Computed values

[hybrid DFT (HSE06)] wurtzite GaN, defect pair of beryllium on the gallium site and a vacancy on the gallium sublattice, charge -1, spin 3/2, about C1 symmetry, nucleus: Ga with 4 N at 1.93 to 1.96 Å, 1.93 Å from the atom with the most spin: quadrupole coupling eQVzz/h of ⁶⁹Ga = -12.6 MHz, field-gradient asymmetry η = 0.53, net spin on the atom (in its Voronoi cell) = -0.004 electrons, net s spin on the atom (in its PAW sphere) = -0.007 electrons, net p spin on the atom (in its PAW sphere) = -0.011 electrons, net d spin on the atom (in its PAW sphere) = 0.010 electrons
[rev-vdW-DF2] Ti(0001) with Cl at the transition state for inward diffusion, Cl areal density 1.9 nm⁻², path endpoints: lowest-energy sites on the surface and up to 2.15 Å below it (remark: magnetic, but relaxed without spin): height of Cl above the clean surface's top atoms = -0.14 Å, distance from Cl to the nearest Ti = 2.29 Å, Bader charge of Cl = -1.13 e
[harmonic transition-state theory on rev-vdW-DF2] CCHCHCHCC* dissociation to CCCHCHCC* + H* at the (100) surface of rhodium (remark: this method missed its lab check on barriers): log10 of the forward rate constant in s⁻¹ (200 °C) = 8.7, log10 of the forward rate constant in s⁻¹ (300 °C) = 9.4, log10 of the forward rate constant in s⁻¹ (400 °C) = 9.9, log10 of the backward rate constant in s⁻¹ (300 °C, per site at unit coverages) = 7.0
[DFT (r2SCAN)] diamond cubic Si (Fd-3m), defect pair of a substitutional tin dopant and fluorine at an interstitial site, total magnetic moment 1 μB for q = 0 and 0 μB for q = -1, metastable configuration at q = 0 (remark: one charge is never the lowest (negative U); such values missed their lab check): effective phonon energy (charge 0, along the 0/-1 configuration coordinate) = 24 meV, relaxation energy (charge -1, from the geometry of charge 0) = 0.13 eV, Huang Rhys factor (charge -1, from the geometry of charge 0) = 4.9, effective phonon energy (charge -1, along the 0/-1 configuration coordinate) = 27 meV, emission width at 0 K (electron capture at charge 0) = 0.15 eV
[rev-vdW-DF2] bare tetragonal SrTiO3(001), TiO2-ended, ordered monolayer of the carboxylic acid C9H18O2 (R-COOH → RCOO* + H*, R = octyl, H* on a surface anion), grafting density 3.3 molecules/nm², 1 per simulation cell: number of gauche bonds in the tails = 0 per cell, mean number of bonds to the surface = 2 per molecule, mean bond length from the molecule's O to the surface's Ti = 2.06 Å
[HSE06 ΔSCF on r2SCAN+rVV10 geometries] α-cristobalite SiO2(101) with 4.9 single silanols per nm², C atom (bonded to 2 H, C and Al; C-C 1.54 Å, C-Al 1.95 Å) of intact adsorbed AlEt2Cl, coverage 0.61 per nm² (remark: its lab check passed, but had no case like this): core-level C 1s binding energy (from the vacuum level of the adsorbate-free surface, calibrated to one measured line) = 288.73 eV
[DFT (r2SCAN)] GaAl3P4 (P-43m), tungsten on the aluminum site, chemically ordered alloy: distance from the W atom to its nearest neighbour, P (charge +2) = 2.35 Å, displacement of the W atom from the lattice site (charge +2) = 0.01 Å, distance from the W atom to its nearest neighbour, P (charge +1) = 2.38 Å, displacement of the W atom from the lattice site (charge +1) = 0.01 Å, distance from the W atom to its nearest neighbour, P (charge 0) = 2.36 Å, displacement of the W atom from the lattice site (charge 0) = 0.00 Å
[DD-PBE0 on HSE06 geometries] alpha-Al2O3 (R-3c), silver at an interstitial site, charge +2, spin 1/2, about Ci symmetry, nucleus: Al with 6 O at 1.79 to 2.10 Å, 2.3 Å from the atom with the most spin, mean of 2 alike: quadrupole coupling eQVzz/h of ²⁷Al = -0.92 MHz, net spin on the atom (in its Voronoi cell) = -0.007 electrons
[rev-vdW-DF2] CH2NH2 adsorbed on the Al/Ru termination of RuAl(110) (remark: this method missed its lab check): formation energy (against CH4(g), NH3(g) and H2(g)) = 0.28 eV
[PBEsol + non-self-consistent spin-orbit coupling on rescaled r2SCAN geometries] ZrN (Fm-3m), freestanding (100) thin film (t = 2.98 nm), conduction along [011] at 300 K, 13 atomic planes thick (remark: not checked against measurements): ballistic conductance per width (Fermi level shifted by -0.2 eV) = 37.2 G₀/nm, ballistic conductance per width (Fermi level shifted by -0.1 eV) = 38.5 G₀/nm, ballistic conductance per width (Fermi level shifted by +0.1 eV) = 40.0 G₀/nm, ballistic conductance per width (Fermi level shifted by +0.2 eV) = 41.3 G₀/nm
[rev-vdW-DF2] elementary step SiH2I2* → SiHI2* + H* on tetragonal MoSi2(112) (Si termination) with CO pre-adsorbed at 9.7 per nm², in-plane cell area 1.24 nm² (remark: the layer has a lower arrangement that the search missed; the surface itself rearranges; counts from the reactant's rearranged layer; the top may be too high, as its layer is in a higher form than the reactant's; may include a further rebuilding of the surface): Si-H distance in the transition state (breaking bond) = 2.17 Å, magnitude of the transition state's imaginary frequency (rigid slab) = 686 cm-1, net Bader charge on the adsorbate in the transition state = -0.38 e, zero-point correction to the forward barrier = -0.09 eV
[LAK on r2SCAN+rVV10 geometries] 2H-WSe2 (P63/mmc) with 6.25% of the Se atoms replaced by Cl (2.0×10²¹ cm⁻³), layered bulk, neutral dopants in a periodic supercell, undoped r2SCAN+rVV10 lattice parameters, without SOC (remark: not checked against measurements): shift of the valence band edge on doping (aligned at the host's cores) = -0.084 eV, spectral weight kept by the valence band edge = 95 %, share of the valence band edge on Cl = 0.5 %, spin splitting of the valence band edge (minority minus majority) = 0.119 eV, shift of the conduction band edge on doping (aligned at the host's cores) = -0.087 eV, spectral weight kept by the conduction band edge = 75 %
[DFT (r2SCAN)] oxygen interstitial near the heterointerface of an amorphous HfO2 film on amorphous InGa3Zn2O8, 6.3 Å into the amorphous InGa3Zn2O8 from interface 1, bonded to 1 Ga + 1 O at charge +1, bonded to 1 Ga + 1 In + 2 Zn at charge -2, Fermi level at the VBM of amorphous InGa3Zn2O8, against O2 molecules (remark: one site in one model; not checked against measurements): formation energy (charge +1) = 0.17 eV, formation energy (charge 0) = 0.59 eV
[r2SCAN+rVV10] individual Fe atom on the (100) surface of Pt (remark: this method missed its lab check on barriers): hopping diffusion barrier in the easiest direction = 1.295 eV, barrier for exchange with a surface atom = 0.682 eV
[ωB97X-D3(BJ)] gas-phase complex formed between SnCl4 and CH3C(O)OH before protolysis releases HCl and leaves Sn(CH3C(O)O)Cl3, S = 0: Sn-Cl distance (bond that the reaction breaks) = 2.33 Å, Sn-Cl Mayer bond order (bond that the reaction breaks) = 0.88, H-O distance (bond that the reaction breaks) = 0.98 Å, H-O Mayer bond order (bond that the reaction breaks) = 0.90, Sn-O distance (bond that the reaction forms) = 2.36 Å, Sn-O Mayer bond order (bond that the reaction forms) = 0.29
[DFT (r2SCAN)] amorphous Ga-Zn mixed oxide with a molar Ga-to-Zn ratio of 1:2, O atom (bonded to 1 Ga and 2 Zn; 2.63 Å from the defect) at an O vacancy (charge 0; the missing O was bonded to 3 Ga and 1 Zn; nearest metals Ga at 1.6 Å, Ga at 1.7 Å, Ga at 2.1 Å, Zn at 2.4 Å and Ga at 3.1 Å) (remark: such values missed their lab check; a learned potential made the glass): quadrupole coupling C_Q of ¹⁷O = 4.66 MHz, field-gradient asymmetry η = 0.76
[PBEsol on HSE06 geometries] 2H-AlN, chromium on the aluminum site, q = +2, S = 1/2, approximate Cs symmetry: net spin on all the Al atoms = 0.05 electrons, net spin on all the Cr atoms = 0.95 electrons, net spin on all the N atoms = 0.00 electrons
[HSE06 on r2SCAN geometries] amorphous In-Ga mixed oxide with a molar In-to-Ga ratio of 1:2, Ga atom (bonded to 4 O; 3.12 Å from the defect) at interstitial H (charge -1; as a hydroxyl; nearest metals Ga at 2.4 Å, In at 2.7 Å, Ga at 2.8 Å, Ga at 3.1 Å and Ga at 3.2 Å) (remark: such values missed their lab check; a learned potential made the glass; metals trap two of the electrons, and in HSE06 such forms are almost never as stable as charge +1; includes a lasting rearrangement of the glass): quadrupole coupling C_Q of ⁷¹Ga = -29.8 MHz
[rev-vdW-DF2] p(2×2)-O on Ru(0001) at a quarter monolayer in hcp hollows, band of the C-H stretch of CH3 bonded to three Ru (the higher in wavenumber of 2 such; one mode per cell) at the reacting site after the step AlMe3 → AlMe2* + Me*, in-plane cell area of 1.0 nm² (remark: the product may have lower forms): mean length of the stretching bonds = 1.106 Å
[BEEF-vdW on rev-vdW-DF2 geometries] pristine m-HfO2(-111), ordered monolayer of the phosphonic acid C6H2F5O3P (R-PO(OH)2 → RPO3H* + H*, R = pentafluorophenyl, H* on a surface anion), grafting density 2.29 molecules/nm², 1 per simulation cell (remark: not checked against measurements; protons moved, so the layer isn't quite the equation's product): reaction energy per molecule (from the uncoated surface and the gas, negative if favourable) = -3.34 eV
[LAK on r2SCAN geometries] a-In–Ga–Zn–O with cation ratio In:Ga:Zn = 4:1:1, In atom (bonded to 5 O; 3.99 Å from the defect) at an O vacancy with one H 3.6 Å away (charge -1; as H on metal; the missing O was bonded to 2 In, 1 Ga and 1 Zn; the metals nearest to the vacant site are Zn at 1.8 Å, In at 1.8 Å, Zn at 2.5 Å, In at 2.7 Å and In at 3.5 Å) (remark: such values missed their lab check, which had only other elements; a learned potential made the glass; it may ionize in a larger cell; metals trap two of the electrons, and in HSE06 such forms are almost never as stable as charge +1): quadrupole coupling C_Q of ¹¹⁵In = -255 MHz
[r2SCAN+rVV10 on r2SCAN geometries] pristine (110) facet of In0.5Ga0.5As, recoil ejection of In from the surface, In atom 0.71 Å below the topmost atom, with 3 In-As bonds to the surface, recoil along the outward surface normal, 1.46 nm² cell, 0 K (remark: not checked against measurements): frozen-atom removal energy (to take neutral In far away with every atom frozen) = 5.56 eV
[DFT (r2SCAN)] amorphous In-Zn mixed oxide with a molar In-to-Zn ratio of 1:3, O atom (neighbours Zn at 2.05 Å (which has 5 O), In at 2.13 Å (6 O), In at 2.14 Å (6 O), In at 2.28 Å (6 O); 2.55 Å from the defect) at an O vacancy holding one H (charge -1; as H on metal; the missing O was bonded to 1 In and 3 Zn; nearest metals Zn at 1.3 Å, In at 2.0 Å, Zn at 2.1 Å, Zn at 2.3 Å and Zn at 3.1 Å) (remark: such values missed their lab check; a learned potential made the glass; it may ionize in a larger cell; metals trap two of the electrons, and in HSE06 such forms are almost never as stable as charge +1): quadrupole coupling C_Q of ¹⁷O = 2.64 MHz, field-gradient asymmetry η = 0.57
[DFT (r2SCAN)] TiSi2 (Cmcm), Cl trapped at a vacancy of Ti, Cl next to 8 Si, including the vacancy's formation, Cl taken from Cl2 gas, removed Ti referred to the pure element (remark: not checked against measurements): solution energy (without zero-point energy) = 5.99 eV, solution energy (with zero-point energy) = 6.01 eV